Calculations on rock-salt AgCl (-0.5% biaxial strain in the (001) plane) with TASK yield a hole mass (harmonic mean over directions) of 0.640 m_e.

Calculations on zinc thallium gallium oxide (ZnTlGaO4) (space group R3m, no. 160) (+1% uniaxial strain along [11-20]) with GGA-PBE (remark: doubtful) yield a hole mass (harmonic mean over directions) of 0.517 m_e.

Calculations on ordered GeS0.5Se0.5 (space group P21/m, no. 11) (-0.8% uniaxial strain along [100]) with rev-vdW-DF2 yield a hole mass (harmonic mean over directions) of 0.454 m_e, an energy relative to the unstrained cell of 0.139 meV/atom and a uniaxial stress, positive in tension of -0.173 GPa.

Calculations on ordered Sn0.25Si0.75O2 (space group C2/m, no. 12) (at 9 GPa) with GGA-PBEsol yield a hole mass (harmonic mean over directions) of 1.276 m_e.

Calculations on Ag3PS4 (space group Pmn21) (+3.6% biaxial strain in the (001) plane, other dimensions held) with GGA-PBEsol yield a hole mass (harmonic mean over directions) of 0.828 m_e, an energy relative to the unstrained cell of 20.03 meV/atom and a mean in-plane stress, positive in tension of 4.076 GPa.

Calculations on As2LuPZn3 (space group P-6m2, no. 187) (+0.5% uniaxial strain along [0001]) with LDA (remark: doubtful) yield a hole mass (harmonic mean over directions) of 0.133 m_e.

With GGA-PBEsol, we obtain for ordered Sc0.5In0.5N (space group P4/nmm, no. 129) a hole mass (harmonic mean over directions) of 0.500 m_e.

Calculations on Se2Si (space group Ibam, no. 72) (on the lattice of SiS2) with rev-vdW-DF2 yield a hole mass (harmonic mean over directions) of 1.056 m_e.

With optB86b-vdW, we obtain for ordered Ga0.5Al0.5P0.5Sb0.5 (space group P3m1, no. 156) (remark: doubtful: the gap is so narrow that the bands may be inverted) a hole mass (harmonic mean over directions) of 0.155 m_e.

Calculations on barium zirconium titanium oxide (Ba3ZrTi2O9) (space group P4/mmm, no. 123) with GGA-PBEsol (remark: doubtful) yield a hole mass (harmonic mean over directions) of 1.237 m_e.

With LAK, we obtain for ordered Ba0.5Sr0.5HfO3 (space group Fm-3m, no. 225) a hole mass (harmonic mean over directions) of 1.272 m_e.

With PBEsol+D3(BJ), we obtain for ordered MgS0.875Se0.125 (space group P3m1, no. 156) (+1% uniaxial strain along [0001]) a hole mass (harmonic mean over directions) of 0.690 m_e.

With SCAN, we obtain for strontium niobium oxide (Sr4Nb2O9) (space group P-3m1, no. 164) (on the lattice of Ba4Nb2O9) (remark: doubtful) a hole mass (harmonic mean over directions) of 2.036 m_e.

With GGA-PBE, we obtain for CaO8Sc2Si2 (space group P-3c1, no. 165) (remark: doubtful) a hole mass (harmonic mean over directions) of 3.663 m_e.

With TPSS, we obtain for cesium gold oxide (CsAu3O2) (space group P-3m1, no. 164) (-2.25% biaxial strain in the (10-10) plane, other dimensions held) a hole mass (harmonic mean over directions) of 0.568 m_e.

With GGA-PBE, we obtain for ordered Hg0.5Zn0.5S (space group P3m1, no. 156) a hole mass (harmonic mean over directions) of 0.212 m_e.

Calculations on scandium indium aluminum oxide (ScIn2AlO6) (space group Cm, no. 8) (+2% biaxial strain in the (010) plane) with LDA yield a hole mass (harmonic mean over directions) of 2.605 m_e and a mean in-plane stress, positive in tension of 6.641 GPa.

With GGA-PBE, we obtain for Br2SSr2 (space group Ibam, no. 72) (remark: doubtful) a hole mass (harmonic mean over directions) of 2.250 m_e.

Calculations on lanthanum scandium oxide (LaScO3) (space group P3m1, no. 156) with GGA-PBE yield a hole mass (harmonic mean over directions) of 1.924 m_e.

Calculations on ordered ZnGe0.5Si0.5N2 (space group Pc, no. 7) (-1.5% uniaxial strain along [001], other dimensions held) with LDA yield a hole mass (harmonic mean over directions) of 1.080 m_e.

With GGA-PBEsol, we obtain for VFeSb (space group F-43m) a hole mass (harmonic mean over directions) of 1.063 m_e, a shear modulus (Hill average) of 64.12 GPa, a Young's modulus (Hill average) of 171.8 GPa, an elastic constant C11 of 310.5 GPa and an elastic constant C12 of 112.7 GPa.

With LDA, we obtain for yttrium scandium indium nitride (YScInN3) (space group Imm2, no. 44) (+5.4% shear strain between [001] and [100]) a hole mass (harmonic mean over directions) of 0.619 m_e.

Calculations on ordered Ga0.5Al0.5N (space group P3m1, no. 156) (+4.5% biaxial strain in the (0001) plane) with GGA-PBEsol yield a hole mass (harmonic mean over directions) of 0.531 m_e, an energy relative to the unstrained cell of 54.80 meV/atom and a mean in-plane stress, positive in tension of 16.67 GPa.

With GGA-PBEsol, we obtain for Ga4Al3As6P (space group I-4m2) a hole mass (harmonic mean over directions) of 0.169 m_e.

Calculations on barium hafnium titanium oxide (Ba3HfTi2O9) (space group P4mm, no. 99) with RPBE yield a hole mass (harmonic mean over directions) of 1.248 m_e.

Calculations on a 2D slab of ordered W0.25Mo0.75O3 (+2% biaxial strain in its plane) with GGA-PBE (remark: doubtful) yield a hole mass (harmonic mean over directions) of 1.590 m_e.

Calculations on O4SiTi (space group Cmmm, no. 65) with r²SCAN yield a hole mass (harmonic mean over directions) of 1.851 m_e.

With PBEsol+D3(BJ), we obtain for ordered AlSb0.25As0.75 (space group P-43m, no. 215) (+3% uniaxial strain along [001], other dimensions held) a hole mass (harmonic mean over directions) of 0.191 m_e, an energy relative to the unstrained cell of 6.711 meV/atom and a uniaxial stress, positive in tension of 3.026 GPa.

With GGA-PBEsol, we obtain for Rb2ScAgCl6 (space group P4/mmm) (+2% uniaxial strain along [110]) a hole mass (harmonic mean over directions) of 0.812 m_e, an energy relative to the unstrained cell of 0.953 meV/atom and a uniaxial stress, positive in tension of 0.621 GPa.

With GGA-PBEsol, we obtain for ordered Cd0.25Zn0.75Se (space group P-43m, no. 215) (-0.8% biaxial strain in the (001) plane) a hole mass (harmonic mean over directions) of 0.204 m_e, an energy relative to the unstrained cell of 0.732 meV/atom and a mean in-plane stress, positive in tension of -0.554 GPa.

Calculations on TiZrO4 (space group R-3m) (at 6 GPa) with GGA-PBEsol yield a hole mass (harmonic mean over directions) of 0.637 m_e.

Calculations on ordered Mg0.4Cd0.2Zn0.4O (space group R3m, no. 160) (-3% uniaxial strain along [0001]) with GGA-PBEsol yield a hole mass (harmonic mean over directions) of 0.694 m_e, an energy relative to the unstrained cell of 6.167 meV/atom and a uniaxial stress, positive in tension of -4.918 GPa.